DFT results

We ran r²SCAN on a regular Si-O bond near the interface of orthorhombic Hf0.5Zr0.5O2(100) on amorphous SiO2 (0.6 Å into the amorphous SiO2 from interface 1, total charge 0, reaction: among the atoms of Si-O + HF, a step that breaks Hf-O, Hf-O, Si-O, Si-F and O-H and forms Hf-O, Hf-O, Si-F, Si-O and O-H) (remark: one path at one site in one model; a more direct path may be much lower; may include a change elsewhere in the stack; more than one step, with one saddle converged; only H's modes are counted, with one too many at the saddle; not checked against measurements) and found that its ZPE(TS) − ZPE(initial state), H isotope is -0.008 eV, its zero-point energy contribution to the forward reaction barrier for deuterium is -0.005 eV, its ΔE_ZPE,rev (H) is 0.005 eV, its change in reverse barrier height due to zero-point energy, D case is 0.003 eV, its ZPE correction to ΔE_rxn with ordinary hydrogen (protium) is -0.012 eV and its zero-point vibrational energy (ZPVE) correction to the energy of reaction, deuterium case is -0.009 eV.

When a Si dangling bond back-bonded to three Si atoms near the Al2O3/Si(001) interface (0.5 Å into the Si from interface 2, the lower (001) face of Si against Al2O3, total charge +1, reaction: Si-H + H on an anion → bare Si + H2) is calculated with r²SCAN (remark: one path at one site in one model; only H's modes are counted, with one too many at the saddle; the same calculation in HSE06 missed its lab check), the ZPE(TS) − ZPE(initial state), H isotope is -0.137 eV, the zero-point energy contribution to the forward reaction barrier for deuterium is -0.097 eV, the ΔE_ZPE,rev (H) is 0.022 eV, the change in reverse barrier height due to zero-point energy, D case is 0.016 eV, the ZPE correction to ΔE_rxn with ordinary hydrogen (protium) is -0.159 eV and the zero-point vibrational energy (ZPVE) correction to the energy of reaction, deuterium case is -0.113 eV.

When a Si dangling bond (backed by three Si, a model of the Pb1 centre) near the interface of Si4O5N2/Si(001) (1.0 Å into the Si from interface 2, total charge 0, reaction: Si• + H2O → Si-OH + H) is calculated with r²SCAN (remark: one path at one site in one model; the bonds that change differ from those named; the released atom ends up bonded, not free; only H's modes are counted; not checked against measurements), the ZPE(TS) − ZPE(initial state), H isotope is -0.210 eV, the zero-point energy contribution to the forward reaction barrier for deuterium is -0.149 eV, the ΔE_ZPE,rev (H) is -0.090 eV, the change in reverse barrier height due to zero-point energy, D case is -0.064 eV, the ZPE correction to ΔE_rxn with ordinary hydrogen (protium) is -0.120 eV and the zero-point vibrational energy (ZPVE) correction to the energy of reaction, deuterium case is -0.085 eV.

We ran r²SCAN on a silicon dangling bond with three oxygen back bonds near the interface between SiO2 and the polar surfaces of 4H-SiC (4.6 Å into the amorphous SiO2 from interface 1, the Si face, (0001), of 4H-SiC against SiO2, total charge 0, reaction: Si• + NH3 → Si-NH2 + H) (remark: one path at one site in one model; the bonds that change differ from those named; only H's modes are counted; not checked against measurements) and found that its ZPE(TS) − ZPE(initial state), H isotope is -0.276 eV, its zero-point energy contribution to the forward reaction barrier for deuterium is -0.196 eV, its ΔE_ZPE,rev (H) is 0.034 eV, its change in reverse barrier height due to zero-point energy, D case is 0.024 eV, its ZPE correction to ΔE_rxn with ordinary hydrogen (protium) is -0.311 eV and its zero-point vibrational energy (ZPVE) correction to the energy of reaction, deuterium case is -0.220 eV.

We ran r²SCAN on an O₂Si-back-bonded Si dangling bond near the SiO2/Si(110) interface (1.4 Å into the amorphous SiO2 from interface 1, total charge +1, reaction: Si-H → bare Si + H in a nearby bond) (remark: one path at one site in one model; only H's modes are counted; the same calculation in HSE06 missed its lab check) and found that its ZPE(TS) − ZPE(initial state), H isotope is -0.106 eV, its zero-point energy contribution to the forward reaction barrier for deuterium is -0.075 eV, its ΔE_ZPE,rev (H) is -0.083 eV, its change in reverse barrier height due to zero-point energy, D case is -0.059 eV, its ZPE correction to ΔE_rxn with ordinary hydrogen (protium) is -0.023 eV and its zero-point vibrational energy (ZPVE) correction to the energy of reaction, deuterium case is -0.016 eV.

When a Ga dangling bond back-bonded to three As atoms near the HfO2/GaAs(110) interface (1.0 Å into the GaAs from interface 2, the lower (110) face of GaAs against HfO2, total charge +1, reaction: Ga-H + H on an anion → bare Ga + H2) is calculated with r²SCAN (remark: one path at one site in one model; the reactants have a lower arrangement; only H's modes are counted; not checked against measurements), the ZPE(TS) − ZPE(initial state), H isotope is -0.089 eV, the zero-point energy contribution to the forward reaction barrier for deuterium is -0.063 eV, the ΔE_ZPE,rev (H) is 0.008 eV, the change in reverse barrier height due to zero-point energy, D case is 0.006 eV, the ZPE correction to ΔE_rxn with ordinary hydrogen (protium) is -0.097 eV and the zero-point vibrational energy (ZPVE) correction to the energy of reaction, deuterium case is -0.069 eV.

We ran r²SCAN on a Si dangling bond (backed by two Si and one Ge) near the interface of HfO2/SiO2 on Si0.75Ge0.25(001) strained to Si (0.4 Å into the Si0.75Ge0.25 from interface 1, the upper (001) face of Si0.75Ge0.25 against SiO2, total charge 0, reaction: Si-H → bare Si + H on a nearby anion) (remark: one path at one site in one model; only H's modes are counted; the same calculation in HSE06 missed its lab check) and found that its ZPE(TS) − ZPE(initial state), H isotope is -0.072 eV, its zero-point energy contribution to the forward reaction barrier for deuterium is -0.051 eV, its ΔE_ZPE,rev (H) is -0.177 eV, its change in reverse barrier height due to zero-point energy, D case is -0.125 eV, its ZPE correction to ΔE_rxn with ordinary hydrogen (protium) is 0.105 eV and its zero-point vibrational energy (ZPVE) correction to the energy of reaction, deuterium case is 0.074 eV.

When oxygen vacancy near the a-HfO2/a-SiO2 interface (1.2 Å into the amorphous HfO2 from interface 1, total charge +1, reaction: H in the O vacancy → the vacancy + H on a nearby anion) is calculated with r²SCAN (remark: one path at one site in one model; the products have a lower arrangement; only H's modes are counted; not checked against measurements), the ZPE(TS) − ZPE(initial state), H isotope is 0.034 eV, the zero-point energy contribution to the forward reaction barrier for deuterium is 0.024 eV, the ΔE_ZPE,rev (H) is -0.078 eV, the change in reverse barrier height due to zero-point energy, D case is -0.055 eV, the ZPE correction to ΔE_rxn with ordinary hydrogen (protium) is 0.112 eV and the zero-point vibrational energy (ZPVE) correction to the energy of reaction, deuterium case is 0.079 eV.

We ran r²SCAN on V_O near the SiO2/Al0.25Ga0.75N interface on the polar faces of Al0.25Ga0.75N (1.0 Å into the amorphous SiO2 from interface 1, the metal face, (0001), of Al0.25Ga0.75N against SiO2, total charge +1, reaction: H in the O vacancy → the vacancy + H on a nearby anion) (remark: one path at one site in one model; only H's modes are counted; not checked against measurements) and found that its ZPE(TS) − ZPE(initial state), H isotope is -0.073 eV, its zero-point energy contribution to the forward reaction barrier for deuterium is -0.052 eV, its ΔE_ZPE,rev (H) is -0.144 eV, its change in reverse barrier height due to zero-point energy, D case is -0.102 eV, its ZPE correction to ΔE_rxn with ordinary hydrogen (protium) is 0.071 eV and its zero-point vibrational energy (ZPVE) correction to the energy of reaction, deuterium case is 0.050 eV.

When oxygen vacancy near the a-Al2O3/a-InGaZnO4 interface (2.4 Å into the amorphous InGaZnO4 from interface 1, total charge +2, reaction: H in the O vacancy + H on a nearby anion → the vacancy + H2) is calculated with r²SCAN (remark: one path at one site in one model; the reactants have a lower arrangement; only H's modes are counted, with one too many at the saddle; not checked against measurements), the ZPE(TS) − ZPE(initial state), H isotope is -0.113 eV, the zero-point energy contribution to the forward reaction barrier for deuterium is -0.080 eV, the ΔE_ZPE,rev (H) is -0.021 eV, the change in reverse barrier height due to zero-point energy, D case is -0.015 eV, the ZPE correction to ΔE_rxn with ordinary hydrogen (protium) is -0.093 eV and the zero-point vibrational energy (ZPVE) correction to the energy of reaction, deuterium case is -0.066 eV.

When a regular O atom near the interface of amorphous Al2O3 on amorphous InGa3Zn2O8 (6.3 Å into the amorphous InGa3Zn2O8 from interface 1, total charge +1, reaction: O-H → H on another O, sought towards the channel's middle) is calculated with r²SCAN (remark: one path at one site in one model; only H's modes are counted; not checked against measurements), the ZPE(TS) − ZPE(initial state), H isotope is -0.134 eV, the zero-point energy contribution to the forward reaction barrier for deuterium is -0.095 eV, the ΔE_ZPE,rev (H) is -0.127 eV, the change in reverse barrier height due to zero-point energy, D case is -0.090 eV, the ZPE correction to ΔE_rxn with ordinary hydrogen (protium) is -0.007 eV and the zero-point vibrational energy (ZPVE) correction to the energy of reaction, deuterium case is -0.005 eV.

We ran r²SCAN on oxygen vacancy near the a-Al2O3/a-In3GaZn2O8 interface (2.4 Å into the amorphous In3GaZn2O8 from interface 2, total charge +1, reaction: H in the O vacancy → the vacancy + H on a nearby anion) (remark: one path at one site in one model; may include a change elsewhere in the stack; an end point may not be fully relaxed; only H's modes are counted; not checked against measurements) and found that its ZPE(TS) − ZPE(initial state), H isotope is -0.073 eV, its zero-point energy contribution to the forward reaction barrier for deuterium is -0.052 eV, its ΔE_ZPE,rev (H) is -0.201 eV, its change in reverse barrier height due to zero-point energy, D case is -0.142 eV, its ZPE correction to ΔE_rxn with ordinary hydrogen (protium) is 0.128 eV and its zero-point vibrational energy (ZPVE) correction to the energy of reaction, deuterium case is 0.091 eV.